DFT (LDA) gives the (100) surface of CaPdPtGe2 (P4/nmm) (8.6 Å film) a work function φ of 4.09 eV. DFT (LDA) gives GaCu2Zr (10-10) (P6_3/mmc) (10.8-Å-thick slab) a work function φ of 3.97 eV.